Calculated properties

Compound; Symmetry; System; Method; Remark; Result
tetragonal CdGeK2Se4; I-4; (100) face, 7.5 Å slab; DFT-r2SCAN; -; conduction band minimum below the vacuum level 3.71 eV
hexagonal Cl3CsV; -; (11-20) face, 10.8 Å slab; DFT-PBEsol; not the ground state; largest local magnetic moment (spin contribution) 1.891 Bohr magnetons
tetragonal GaTiZnZr; I-4m2; Nb atom occupying a Zr lattice site, substituted fraction x = 1/8; SG4; doubtful: it includes the strain energy of another functional's geometry; ΔE_sub 0.38 eV
rhombohedral AsGa3InSb3; R3m; (11-20) face, 6.5 Å slab; DFT-r2SCAN; -; "average nearest-neighbor distance 2.599 Å; height difference between the highest and lowest nuclei in the film 5.268 Å; shortest interatomic distance d_min 2.426 Å"
trigonal AlAu2MgZn; P3m1; (11-20) face, 4.4 Å slab; DFT (LDA); doubtful: it includes the strain energy of another functional's geometry; γ_surf 1.22 J/m^2
orthorhombic Al2BP3; Imm2; -; DFT-PBEsol; -; enthalpy of formation -0.37 eV per atom
Cu2ZnIn2S5; Cm; -; SG4; doubtful: it includes the strain energy of another functional's geometry; enthalpy of formation -0.49 eV per atom
orthorhombic In5LaRh6; Cmmm; neutral vacant Rh site (13-fold site), 36 atoms per supercell; DFT-HSE06; -; N(E) within ~0.4 eV of E_F 0.306 states/eV per atom
monoclinic Cs2F4O2Os; C2/m; (010) face, 9.5 Å slab; vdW-DF-cx; -; ionization potential (IP) 4.45 eV
rhombohedral IrLiO6Pb2; R3; In atom occupying a Pb lattice site (site 2 of 2), substituted fraction x = 1/8; DFT-r2SCAN; -; ΔE_sub -1.22 eV
tetragonal MnPt2Ta; P4/mmm; neutral vacant Ta site, 32 atoms per supercell; PBEsol+DMFT; -; "highest long-lived on-site d-electron moment in the paramagnetic (PM) phase 3.285 Bohr magnetons; max. d-shell μ_inst 3.509 Bohr magnetons"
HfAuIn; P-6m2; (11-20) surface, 11.7 Å film; BEEF-vdW; -; calculated band gap 0.00 eV